## Ca4InPb3 in Im-3m
r2SCAN results
cell volume per atom: 30 A^3/atom

## SbI4 (100) in P-43m
r2SCAN+rVV10 results
E_surf: 0.1 J/m2